Compound  Space group  Case  Functional  Remark  Substitutional energy [eV]
ScAgSn  P6_3mc, no. 186  Cd on the Sn site (Cd_Sn), 1 in every 12 substituted  HSE06 hybrid DFT  -  1.31
BaCuSi  P-6m2  Pd substituting for Cu, 1 in 12  HSE06 hybrid DFT  -  -1.06
Sn3Ge7Si2  Cm, no. 8  Al on the Ge site (Al_Ge) (site 3 of 7), 1 in every 21 substituted  r²SCAN+rVV10  doubtful: it includes the strain energy of another functional's geometry  0.20
CaMgAgGa  F-43m, no. 216  Cd on the Ag site (Cd_Ag), 1 in every 8 substituted  r²SCAN+SOC  doubtful: it includes the strain energy of another functional's geometry  -0.15
YRh5SnP2  P4/mmm, no. 123  Si on the Sn site (Si_Sn), 1 in every 4 substituted  GGA-PBEsol  -  0.25
CrMnAs  P4/nmm, no. 129  Fe on the Mn site (Fe_Mn), 1 in every 8 substituted  MACE-MPA-0 (machine-learned potential)  doubtful  0.34
Ag2CdSiSe3Te  Cm, no. 8  Hg on the Cd site (Hg_Cd), 1 in every 4 substituted  r2SCAN meta-GGA  -  0.89
Au2Ag3  I4/mmm, no. 139  Li on the Ag site (Li_Ag) (next to 8 Ag and 4 Au), 1 in every 15 substituted  r2SCAN meta-GGA  -  -0.72
BaPd2Al  R-3m  Pb substituting for Al, 1 in 8  DFT-LDA  doubtful: it includes the strain energy of another functional's geometry  1.15
BaRh3B2  P6/mmm  Fe substituting for Rh, 1 in 18  GGA-PBEsol  -  1.18
Ga8As5Sb3  Pmm2, no. 25  Ge on the As site (Ge_As) (site 1 of 4), 1 in every 10 substituted  r2SCAN meta-GGA  -  1.10
MgAl2Se4  P-42m, no. 111  Ga on the Al site (Ga_Al), 1 in every 8 substituted  r²SCAN+SOC  doubtful: it includes the strain energy of another functional's geometry  0.81
La2Pd2O5  P4_2/m, no. 84  Ag on the Pd site (Ag_Pd), 1 in every 8 substituted  HSE06 hybrid DFT  -  1.69
Rb2LaOsO6  Fm-3m, no. 225  Sc on the La site (Sc_La), 1 in every 4 substituted  AM05  doubtful: it includes the strain energy of another functional's geometry  0.82
Ni2B  I4/mcm, no. 140  Sc on the Ni site (Sc_Ni), 1 in every 16 substituted  PET-OMat-S (machine-learned potential)  -  -0.17
BaP3  P2_1/c, no. 14  K on the Ba site (K_Ba), 1 in every 8 substituted  PET-OMAD-S+D3(BJ) (machine-learned potential)  -  1.76
Cd3SnSe4  I-42m, no. 121  Al on the Sn site (Al_Sn), 1 in every 4 substituted  DFT-LDA  doubtful: it includes the strain energy of another functional's geometry  -0.73
Ta2CrC3  P-3m1, no. 164  Hf on the Cr site (Hf_Cr), 1 in every 8 substituted  r2SCAN meta-GGA  doubtful: two programs disagree under PBEsol  -2.11
Ti5Ta3N4  P4mm, no. 99  W on the Ti site (W_Ti) (site 1 of 5), 1 in every 20 substituted  r²SCAN+SOC  doubtful: it includes the strain energy of another functional's geometry  0.34
TiSn3S7Se  R3m, no. 160  Cl on the S site (Cl_S) (site 3 of 3), 1 in every 14 substituted  PET-OMAD-S (machine-learned potential)  -  -0.89
TiAl2  Cmmm  Ru substituting for Al (site 1 of 3), 1 in 24  HSE06 hybrid DFT  doubtful: it includes the strain energy of another functional's geometry  -0.37
Ir3Ni5Si8  Cm, no. 8  Ru on the Ir site (Ru_Ir) (6-fold site), 1 in every 6 substituted  GGA-PBEsol  -  0.27
W2TiSiC4  P3m1  B substituting for C (next to 4 W), 1 in 16  r2SCAN meta-GGA  -  0.49
β-Al2TiO5  Cmcm  Sc substituting for Ti, 1 in 6  MS0  doubtful: it includes the strain energy of another functional's geometry  2.11